## Ir5Mo4Mg(110) in P4/mmm, tetragonal, slab thickness = 5.9 Å
HSE results
density of states within about 0.2 eV of the Fermi level: 0.628 states/eV per atom

## MoWTa in Fmm2, orthorhombic
GGA-PBEsol results
density of states within about 0.2 eV of the Fermi level: 0.478 states/eV per atom
mean Fermi velocity: 7.657 10⁵ m/s